Simulation summary

We ran r2SCAN+rVV10 on the reaction Ti-O + H2O → Ti-OH + H-O of one molecule with one Ti-O bond in TiSi2O6 (amorphous) (at one 1.81 Å bond picked as typical, with the attacked Ti bonded to 4 O, and the leaving O to 1 Si and 1 Ti at an angle of 155° to the bond, with the molecule beside it, before it reacts) (remark: a learned potential made the glass; other bonds change too) and found that its partial charge of the attacked titanium from Bader analysis is 2.36 e, its net atomic charge of the leaving O from Bader analysis is -1.38 e, its Bader effective charge of the O atom originating from the molecule is -1.30 e and its Bader charge q(H) of the transferred atom is 0.68 e.
When CN(ads) on Mo(110) (A = 1.12 nm²) is calculated with rev-vdW-DF2 (remark: the surface itself rearranges; a forced packing, past saturation), the work function at an adsorbate density of 8.0 nm⁻² is 6.23 eV and the adsorbate Bader charge, averaged over the adlayer, at 8.0 adsorbates/nm² is -1.06 e.
We ran harmonic transition-state theory on optB88-vdW//rev-vdW-DF2 on the reaction Ru(C2H5)Cp(CO)2* → Ru(C2H4)Cp(CO)2* + H* on Ru(0001) precovered with 7.5 NH per nm² (A = 1.59 nm²) (remark: the same calculation in rev-vdW-DF2 missed its lab check on clean surfaces' barriers; may be too fast, as any rise to the separated fragments isn't counted) and found that its decadic logarithm of the forward rate coefficient in s⁻¹ at 200 °C is 1.7, its decadic logarithm of the forward rate coefficient in s⁻¹ at 300 °C is 3.5, its decadic logarithm of the forward rate coefficient in s⁻¹ at 400 °C is 4.7 and its log10 of the reactive sticking coefficient at 300 °C, neglecting site blocking by the layer is -0.6.
When gaseous Se(SMe)2 (name: bis(methanethiolato)selenium) is calculated with binary-encounter-Bethe (BEB) theory on Hartree-Fock orbitals with an ωB97M-V threshold (remark: not checked against measurements), the 70 eV total electron ionisation (EI) cross-section is 17.2 Å², the 100 eV total electron ionisation (EI) cross-section is 16.2 Å², the 200 eV total electron ionisation (EI) cross-section is 12.2 Å², the 500 eV total electron ionisation (EI) cross-section is 6.91 Å² and the 1000 eV total electron ionisation (EI) cross-section is 4.12 Å².
We ran optB88-vdW//r2SCAN+rVV10 on the reaction O-H* + HfI4 → O-HfI3* + HI on TiN(111) capped by 1 ML O in the next-layer N positions, with one in three O bearing H (supercell area of 0.93 nm²) (remark: r2SCAN+rVV10 missed its lab check on barriers) and found that its activation energy from the adsorbed state is 0.64 eV and its apparent barrier (transition state vs. separated reactants) is -0.84 eV.
When the phosphorus-hydrogen pair (P_Si–H_i) in sinoite (Si2N2O) (charge 0, C1 symmetry, local vibrational mode: the highest of 4, mainly a stretch of P-H) is calculated with r2SCAN, the single-mode anharmonic fundamental ν01 is 2251 cm⁻¹, the first overtone ν02 (anharmonic) is 4424 cm⁻¹, the anharmonic fundamental wavenumber with deuterium substituted for hydrogen is 1631 cm⁻¹, the anharmonicity-corrected H/D isotopic wavenumber ratio is 1.380 and the relative anharmonic shift from the harmonic wavenumber is -3.6 %.
When the reaction Ge2H6 → GeH3* + GeH3* on 2×1-reconstructed Ge(100) with both atoms of each dimer terminated by one H apiece (supercell area of 1.28 nm²) is calculated with r2SCAN+rVV10, the length of the new Ge-Ge bond in the product (shorter of two) is 2.41 Å and the length of the new Ge-Ge bond in the product (longer of two) is 2.42 Å.
We ran PBEsol ΔSCF on r2SCAN+rVV10 geometries on a surface Ir atom (bonded to 9 Ir, and to I of the adsorbate; 1.2 Å below the adsorbate-free surface's top heavy atom; one of 4 alike) beside reacted HfI4 (split into HfI3 (on Ir and O) and I (on Ir)) on p(2×2)-O/Ir(111) (0.25 ML, fcc hollow) (coverage = 0.98/nm2) (remark: its lab check passed, but had no case like this; other products may be lower) and found that its Ir 4f7/2 core-level binding energy (CLBE, Fermi-level reference, aligned to one measured peak) is 60.46 eV and its Ir 4f7/2 core-level shift with respect to the substrate line is -0.35 eV.
We ran r2SCAN+rVV10 on the reaction Si-CH3 + H2 → Si-H + CH4 of one molecule with one Si-CH3 bond in amorphous Si40C44H60 (SiC:H, [H] = 42 at.%) (one representative site: d(Si–C) = 1.88 Å, attacked Si neighbors 4 C, leaving C neighbors 3 H + 1 Si, ∠Si–C–X = 106°, 108°, 120° from this bond) (remark: barely checked against measurements; the glass is a bond-switching model; other bonds change too; probably about 0.2 eV too low, to judge by coupled cluster on molecules) and found that its relative TS energy ΔETS (w.r.t. the gas-phase reactant and guest-free glass) is 2.97 eV and its barrier height from the molecule's lowest-energy configuration adjacent to the bond is 2.84 eV.
We ran transition-state theory with Eckart tunneling on ωB97M-V//ωB97X-D3(BJ) on the bimolecular gas-phase addition step H2O + WOCl4 → W(OH)2Cl4 (remark: not checked against measurements; may be far slower at low pressure) and found that its log10 of the high-pressure-limit rate constant (cm³ molecule⁻¹ s⁻¹) at 100 °C is -25.8, its log10 of the high-pressure-limit rate constant (cm³ molecule⁻¹ s⁻¹) at 200 °C is -23.3, its log10 of the high-pressure-limit rate constant (cm³ molecule⁻¹ s⁻¹) at 300 °C is -21.5 and its log10 of the high-pressure-limit rate constant (cm³ molecule⁻¹ s⁻¹) at 400 °C is -20.3.
When the bimolecular gas-phase addition step BCl3 + MoO2Br2 → MoO(BCl2O)Br2Cl is calculated with ωB97X-D3(BJ), the B–Cl distance in the product (broken bond) is 3.41 Å, the Mayer bond index for the cleaved B-Cl bond in the product is 0.00, the Mo-Cl distance in the product (new bond) is 2.28 Å, the Mayer bond order of the new Mo-Cl bond in the product is 1.11, the B-O distance in the product (new bond) is 1.35 Å and the Mayer bond order of the new B-O bond in the product is 1.28.
We ran vdW-DF2 on MoO2Cl2 on unpassivated, bare Rh(111) (coverage 1.01 × 10¹⁴ cm⁻², molecular state) (remark: at best metastable, as a reacted form is lower in r2SCAN+rVV10) and found that its shortest interfacial Mo-Rh bond, adsorbate Mo to substrate Rh is 2.77 Å.
We ran r2SCAN+rVV10 with HSE06 band edges on a cobalt-on-molybdenum substitution (Co_Mo) in 2H-MoS2 (P6_3/mmc, no. 194) (remark: such peaks were too low in GaN; this method missed its lab check on levels) and found that its PL peak position for radiative electron capture by the 0 charge state is 0.69 eV.
When the gas-phase dissociative electron attachment e⁻ + MoCl2 → MoCl + Cl⁻ is calculated with r2SCAN-D4//ωB97X-D3(BJ) (remark: not checked against measurements), the 0 K thermochemical threshold energy is 0.39 eV.
When the zirconium-vacancy pair (Zr_Hf–V_O) in baddeleyite-type HfO2 (on O bonded to 3 Hf at 2.08 Å on average, magnetization 1 μB per cell at charge +1 and 0 μB per cell at charge 0, not the lowest-energy form at charge 0) is calculated with DD-r2SCAN (remark: the host also self-traps holes; such values missed their lab check), the spectral width of the emission at T = 0 K (h⁺ capture, initial q = 0) is 0.49 eV.
When CH3 on Al/Sc-terminated Al3Sc(111) is calculated with optB88-vdW//rev-vdW-DF2 (remark: the same calculation in rev-vdW-DF2 missed its lab check on binding energies), the Gibbs free energy change on adsorption (harmonic) at 200 °C and 10 Pa is -0.91 eV, the Gibbs free energy change on adsorption (harmonic) at 300 °C and 10 Pa is -0.67 eV and the Gibbs free energy change on adsorption (harmonic) at 400 °C and 10 Pa is -0.44 eV.
We ran r2SCAN+rVV10 on single Na atom on freestanding 1T-SnS2 monolayer with two S vacancies at nearest sites on opposite faces (as adsorbed) and found that its net Bader charge of Na is 0.90 e, its Hirshfeld magnetic moment of Na is 0.01 Bohr magnetons, its total spin magnetic moment is 1 Bohr magnetons and its nearest-neighbor Na–S distance is 2.74 Å.
We ran r2SCAN+rVV10 on the reaction SiH3* + H* → SiH2* + H2(g) (elimination from an adsorbed fragment; the group's H leaves with the other site's H, and its Si atom bonds to that site) at an atom of a step's edge and a top atom bonded to it (Si-SiH3 and C-H) on H-precovered 4H-SiC(000-1) surface with bilayer steps, bare only where the reaction needs open sites (surface supercell of 2.62 nm²) (remark: not checked against measurements) and found that its ΔE to the non-interacting products (reaction energy) is 2.08 eV, its ΔE_rxn (adsorbed products, before desorption) is 2.03 eV and its energy of desorption of the gaseous product is 0.05 eV.
We ran r2SCAN on an In atom (bonded to 6 O at 2.12 to 2.44 Å) in amorphous In2O3 (defect-free, quenched sample 3) (remark: such values missed their lab check, which had only other elements; a learned potential made the glass) and found that its indium-115 quadrupolar coupling C_Q is 199 MHz and its quadrupole asymmetry parameter η is 0.26.
We ran r2SCAN+rVV10 on single Rh atom on freestanding 1H-MoS2 monolayer with two adjacent S column vacancies (four S atoms missing) (as-landed position, N_sheet = 77 with PBC) and found that its E_HOMO − E_vac (atom side) is -5.65 eV and its lowest unoccupied level relative to vacuum on the atom side is -5.11 eV.
We ran r2SCAN ΔSCF on r2SCAN+rVV10 geometries on a surface Co atom (bonded to 9 Co, and to Si of the adsorbate; level with the adsorbate-free surface's top heavy atom; one of 2 alike) beside the adsorbed product of the step SiMe3* → SiMe2* + Me* (earlier: SiMe3(NMe2) dissociates at its bond to NMe2) on bare (0001)-oriented cobalt surface (coverage = 1.19/nm2) (remark: its lab check passed, but had no case like this; its calibration, in a metal, may not carry over; the product may have lower forms; about the mean of a spin-split line) and found that its Co 2p3/2 core-level binding energy (CLBE, Fermi-level reference, aligned to one measured peak) is 778.36 eV.
When a Zn atom (bonded to 4 O; 3.37 Å from the defect) at an O vacancy holding two H (charge 0; as two H on metals; the missing O was bonded to 4 Zn; nearest metals Zn at 1.9 Å, Zn at 2.0 Å, Zn at 2.1 Å, Zn at 2.1 Å and Zn at 3.7 Å) in In-Ga-Zn oxide (amorphous, 1:1:4 metal atomic ratio) is calculated with HSE06 on r2SCAN geometries (remark: such values missed their lab check; a learned potential made the glass; includes a lasting rearrangement of the glass), the ⁶⁷Zn quadrupolar coupling constant C_Q is -18.8 MHz.
We ran PBE0-D3(BJ)//ωB97X-D3(BJ) on the gas-phase ion-pair dissociation e⁻ + HfOCl → HfO⁺ + Cl⁻ + e⁻ (remark: not checked against measurements) and found that its 0 K thermochemical threshold energy is 8.63 eV.
We ran r2SCAN on the disordered A1 (fcc) phase of Ag0.5Pd0.5 and found that its mean q_Bader(Ag) is 0.11 e and its mean q_Bader(Pd) is -0.11 e.